InGaZnO4 (amorphous, quench rate = 270 K/ps), 24 Zn atoms, undefected host, quenched structure no. 8
functional: r2SCAN meta-GGA
remark: not checked against measurements; a learned potential made the glass
initial-state ΔBE(Zn 1s), avg. of the 19 atoms bonded to 4 O vs. avg. of all Zn: 0.02 eV
initial-state ΔBE(Zn 1s), avg. of the 4 atoms bonded to 5 O vs. avg. of all Zn: -0.17 eV